{"formula": "boron antimonide (BSb)", "case": "aluminum dopant on a boron site in a sheet, sublattice concentration 1/16", "xc": "PBE", "E_vac − E_CBM [eV]": 4.03}
{"formula": "Hf₃W₃Mo₂N₈", "sg": "Pm", "xc": "PET-OMat-S (machine-learned potential)", "aggregate shear-wave velocity VS [km/s]": 3.784, "Debye temperature (elastic) [K]": 565.7}
{"formula": "delta-molybdenum mononitride", "sg": "P6₃mc", "case": "neutral oxygen interstitial, cell size N_atoms = 32", "xc": "LDA", "displacement d_max of the most displaced host atom [Å]": 0.422}
{"formula": "VSnS4", "case": "sheet", "xc": "PBEsol", "a-axis length [Å]": 3.407, "b [Å]": 6.219, "average nearest-neighbour interatomic distance [Å]": 2.400, "out-of-plane distance between the outermost atoms [Å]": 2.869, "mean V–neighbor distance (6 nearest neighbors) [Å]": 2.378}